Simulation summary

CNbRu (P4/nmm) by GAM -> density of states N(E) averaged over approximately E_F ± 0.4 eV 0.653 states/eV per atom
Al3InP2Sb2 (R3m), selenium substitutional on antimony (next to 4 Al), 1 out of 8 by DFT-r2SCAN -> lattice parameter a 4.194 angstrom, lattice constant c 40.66 angstrom, mean dopant–neighbour distance over the 4 closest atoms 2.586 angstrom, lattice volume change on a per-atom basis -1.183 %
Sc2VNi9 (P4/mmm), Cr substituting for V, 1 in 4 by GAM -> density of states N(E) averaged over approximately E_F ± 0.4 eV 0.736 states/eV per atom
MoO2Sc (R-3m) by MACE-MPA-0 (machine-learned potential) -> cell volume per atom 14 Å³/atom
NiAuSn6 (C2/m), Pb substituting for Sn (site 3 of 4), 1 in 24 by vdW-DF-C09 (remark: doubtful: it includes the strain energy of another functional's geometry) -> substitutional energy 0.3 eV
LaMgRu(10-10) surface (P-62m), 12.5 Å slab by MGGAC -> density of states N(E) averaged over approximately E_F ± 0.2 eV 0.516 states/eV per atom
Pt2Si (I4/mmm), lead substitutional on platinum, 1 out of 16 by r2SCAN+SOC -> density of states N(E) averaged over approximately E_F ± 0.4 eV 0.344 states/eV per atom
MgRuRhSi (F-43m) by r2SCAN+SOC (remark: doubtful: it includes the strain energy of another functional's geometry) -> formation energy -0.6 eV atom⁻¹
As3Ga5PSb (Imm2) by DFT (LDA) -> cell volume per atom 23 Å³/atom
TbAl2Si2 (P-3m1), (11-20) surface, 4.2 Å film by DFT-PBEsol -> E_vac − E_F 4.0 eV
AuCr2Se4 (Fd-3m) by DFT-PBEsol -> bulk modulus 87 GPa
Au2CaIn8Ir2Sr3 (Cm) by PET-OMat-S (machine-learned potential) -> bulk modulus 53 GPa
Al6ScTi (P4/mmm), neutral aluminum-on-scandium antisite, 32 atoms per supercell by DFT-r2SCAN -> density of states N(E) averaged over approximately E_F ± 0.4 eV 0.410 states/eV per atom
PtPu(001) surface (Cmcm), 8.5 Å slab by DFT-PBEsol -> E_vac − E_F 3.4 eV
Cs2F4V(001) surface (I4/mmm), 21.9 Å slab by DFT-PBEsol (remark: not the ground state; doubtful: the result may have an error that comes from the set-up or the analysis) -> electron affinity (EA) 1.3 eV
Al4InY5 (P4/mmm), neutral vacancy on the yttrium sublattice (site 1 of 3), 40 atoms per supercell, pure elements as reference by DFT-r2SCAN -> formation enthalpy 1.8 eV
N2TeU2(101) surface (I4/mmm), 3.7 Å slab by HSEsol -> net magnetic moment μ 0.8 Bohr magnetons per atom
GaAl6P3As4 (Imm2), neutral Ga-on-As antisite (site 4 of 4), 28-atom cell, from the pure elements by DFT-PBEsol -> formation enthalpy 2.9 eV
HfSiTa(001) surface (I4/mmm), 14.5 Å slab by r2SCAN+rVV10 -> density of states N(E) averaged over approximately E_F ± 0.2 eV 0.493 states/eV per atom
CrV5 (Cmmm), manganese substitutional on vanadium (site 2 of 3), 20% Mn doping by SCAN -> density of states N(E) averaged over approximately E_F ± 0.4 eV 0.912 states/eV per atom
Cu2P2U(11-20) surface (P-3m1), 5.8 Å slab by PBEsol+SOC -> density of states N(E) averaged over approximately E_F ± 0.2 eV 1.046 states/eV per atom, largest single-site spin moment (m_max) 1.925 Bohr magnetons, largest single-atom μ_orb (magnitude) 2.348 Bohr magnetons
N3WY (Pm), sulfur substitutional on nitrogen (site 2 of 3), 1 out of 21 by DFT-HSE06 -> calculated largest gap near E_F 1.147 eV, calculated electronic gap between occupied and empty levels 0.000 eV
Ba4GaSn8TlZn6 (I-42m) by PET-OMat-S (machine-learned potential) -> cell volume per atom 28 Å³/atom
Ge7SiSn8 (P1), aluminum substitutional on germanium (site 6 of 7), 1 out of 14 by r2SCAN+SOC -> density of states N(E) averaged over approximately E_F ± 0.4 eV 0.132 states/eV per atom
Co3FeN4 (P-43m) by rSCAN (remark: doubtful: it includes the strain energy of another functional's geometry) -> energy of mixing ΔE_mix (reference states: CoN and FeN, both in space group F-43m) -13.00 meV/atom
Mg3Ni8Y (R3m), calcium substitutional on magnesium (next to 4 Mg and 12 Ni), 1 out of 12 by HISS -> density of states N(E) averaged over approximately E_F ± 0.4 eV 0.519 states/eV per atom
Zr2MoSi2 (P4/mbm) by DFT-r2SCAN -> bulk modulus 172 GPa
AsCu4LaP2 (P4/nmm), neutral vacancy on the arsenic sublattice, 32 atoms per supercell, pure elements as reference by MACE-MPA-0 (machine-learned potential) (remark: doubtful) -> formation enthalpy 1.6 eV
Ti3W2Zn(110) surface (P4/mmm), 9.0 Å slab by HLE17 -> density of states N(E) averaged over approximately E_F ± 0.2 eV 1.404 states/eV per atom
Al3CoCuRh(010) surface (Amm2), 10.4 Å slab by DFT-r2SCAN -> surface energy σ 1.7 J/m2
Pd5V(100) surface (Cmmm), 7.7 Å slab by DFT-r2SCAN -> calculated band gap 0.0 eV
Ga5PtRh4(110) surface (P4/mmm), 8.3 Å slab by HISS -> E_vac − E_F 4.8 eV